Calculated properties

compound & space group & method & remark & phonon-limited electrical resistivity along a at 673 K [uOhm cm] & ρph along the c axis at 673 K [uOhm cm] & ρph,avg at 673 K (average over directions) [uOhm cm] \\
\hline
PtCd & P4/mmm & PBEsol + Boltzmann transport & the same calculation in r2SCAN missed its lab check & 9.85 & 5.79 & 7.99 \\